Calculated properties

methyl-terminated OSG (SiCOH) with Me/Si ≈ 0.67 (Si27C18O45H54 cell), reaction Si-CH3 + CH3OH → Si-OCH3 + CH4 of one molecule with one Si-CH3 bond, at one 1.84 Å bond picked for a low transition state and for a low product, with the attacked Si bonded to 3 O and 1 C, and the leaving C to 3 H and 1 Si at angles of 109°, 112° and 112° to the bond | transition-state theory on r2SCAN+rVV10 (remark: not checked against measurements; the glass is a bond-switching model; no tunnelling or back reaction) | lg A at 900 °C (prefactor A in s⁻¹, incl. ZPVE contribution) 12.7
amorphous SiO2 of ordinary density, built by bond switching, reaction Si-O + NH3 → Si-NH2 + H-O of one molecule with one Si-O bond, at one 1.64 Å bond picked for a low product, with the attacked Si bonded to 4 O, and the leaving O to 2 Si at an angle of 143° to the bond | transition-state theory on r2SCAN+rVV10 (remark: not checked against measurements; the glass is a bond-switching model; rough, as the saddle's unstable mode wasn't resolved; no tunnelling or back reaction) | lg A at 25 °C (prefactor A in s⁻¹, incl. ZPVE contribution) 10.1 | intrinsic rate constant at 400 °C with the molecule in place at the bond (log10 of the value in s⁻¹) 1.7 | log₁₀ k_eff (effective rate per bond in s⁻¹, equilibrium with 1 bar gas, 400 °C) -1.0 | lg A at 400 °C (prefactor A in s⁻¹, incl. ZPVE contribution) 10.1 | intrinsic rate constant at 900 °C with the molecule in place at the bond (log10 of the value in s⁻¹) 5.2 | log₁₀ k_eff (effective rate per bond in s⁻¹, equilibrium with 1 bar gas, 900 °C) 1.6
a-SiCN:H with 39 at.% H (modeled as Si36N22C28H54), reaction Si-H + HF → Si-F + H2 of one molecule with one Si-H bond, at a representative 1.5 Å Si–H bond, with the attacked Si coordinated by 1 H, 1 N and 2 C, and the leaving H by 1 Si | transition-state theory on r2SCAN+rVV10 (remark: not checked against measurements; the glass is a bond-switching model; no tunnelling or back reaction) | lg A at 25 °C (prefactor A in s⁻¹, incl. ZPVE contribution) 14.0 | intrinsic rate constant at 400 °C with the molecule in place at the bond (log10 of the value in s⁻¹) 2.7 | log₁₀ k_eff (effective rate per bond in s⁻¹, equilibrium with 1 bar gas, 400 °C) -1.9 | lg A at 400 °C (prefactor A in s⁻¹, incl. ZPVE contribution) 13.4 | intrinsic rate constant at 900 °C with the molecule in place at the bond (log10 of the value in s⁻¹) 7.2 | log₁₀ k_eff (effective rate per bond in s⁻¹, equilibrium with 1 bar gas, 900 °C) 1.5
amorphous hydrogenated silicon carbide (a-SiC:H) containing 42 at.% hydrogen (Si40C44H60 model), reaction Si-Si + NH3 → Si-NH2 + H-Si of one molecule with one Si-Si bond, at one 2.47 Å bond selected for low transition-state energy, attacked Si coordinated by 3 C and 1 Si, leaving Si by 3 C and 1 Si, its other bonds at 101°, 110° and 119° to the breaking bond | transition-state theory on r2SCAN+rVV10 (remark: not checked against measurements; the glass is a bond-switching model; no tunnelling or back reaction) | lg A at 900 °C (prefactor A in s⁻¹, incl. ZPVE contribution) 13.3